According to r2SCAN+rVV10, cubic elpasolite Cs2NaYF6 has a density ρ of 4.55 g/cc and a formation energy with respect to competing phases of -36 meV atom⁻¹. According to r2SCAN, hexagonal YPdAl has a density ρ of 6.19 g/cc, a formation energy with respect to competing phases of 16 meV atom⁻¹, an E_coh per atom of 4.84 eV atom⁻¹ and a DOS at E_F of 0.66 per eV per atom. According to r2SCAN, monoclinic NiSiTe (No. 14) has a density ρ of 6.59 g/cc, a formation energy with respect to competing phases of 146 meV atom⁻¹, an E_coh per atom of 4.04 eV atom⁻¹ and a DOS at E_F of 0.10 per eV per atom. According to r2SCAN+rVV10, monoclinic CsSbBr6 (No. 15) has a density ρ of 4.55 g/cc, a formation energy with respect to competing phases of -27 meV atom⁻¹ and an E_coh per atom of 2.50 eV atom⁻¹. At the PBE level, rhombohedral KClF2 (No. 166) shows a density ρ of 1.91 g/cc, a formation energy with respect to competing phases of -70 meV atom⁻¹ and an E_coh per atom of 2.86 eV atom⁻¹. At the r2SCAN+rVV10 level, tetragonal LiMg2InS4 (No. 82) shows a density ρ of 2.76 g/cc and an E_coh per atom of 3.91 eV atom⁻¹. According to r2SCAN, CsAlMo2O8 (P-3) has a density ρ of 3.75 g/cc, a formation energy with respect to competing phases of -23 meV atom⁻¹ and an E_coh per atom of 5.64 eV atom⁻¹. According to r2SCAN+rVV10, rhombohedral NaTl2O2F3 (No. 166) has a density ρ of 7.67 g/cc and an E_coh per atom of 3.50 eV atom⁻¹. According to r2SCAN+rVV10, monoclinic PdSi2O6 (No. 12) has a density ρ of 3.93 g/cc, a formation energy with respect to competing phases of 86 meV atom⁻¹ and an E_coh per atom of 5.58 eV atom⁻¹. According to r2SCAN, LiOsWO6 (R3) has a density ρ of 7.91 g/cc, a formation energy with respect to competing phases of 48 meV atom⁻¹, an E_coh per atom of 5.69 eV atom⁻¹ and a DOS at E_F of 0.15 per eV per atom. According to r2SCAN+D4, Hg(CN)2 (I-42d) has a density ρ of 4.15 g/cc and a formation energy with respect to competing phases of 571 meV atom⁻¹. As measured, it has a density of 3.996 g/cm³. According to PBE, monoclinic CsGaSe3 (No. 14) has a density ρ of 4.07 g/cc, a formation energy with respect to competing phases of -5 meV atom⁻¹ and an E_coh per atom of 3.04 eV atom⁻¹. According to r2SCAN+rVV10, monoclinic Cd2ZnI6 (No. 6) (nonmagnetic calculation) has a density ρ of 5.39 g/cc and an E_coh per atom of 2.10 eV atom⁻¹. At the HSE06+D3 level, rhombohedral Cu3TiTe2 (No. 166) shows a density ρ of 7.70 g/cc and a formation energy with respect to competing phases of 236 meV atom⁻¹. According to r2SCAN, Gd2Zr2O7 pyrochlore has a density ρ of 6.85 g/cc, a formation energy with respect to competing phases of 19 meV atom⁻¹ and an E_coh per atom of 7.32 eV atom⁻¹. According to r2SCAN, Hf6NiAs2 (P-62m) has a density ρ of 12.62 g/cc, a formation energy with respect to competing phases of -16 meV atom⁻¹, an E_coh per atom of 6.14 eV atom⁻¹ and a DOS at E_F of 0.58 per eV per atom.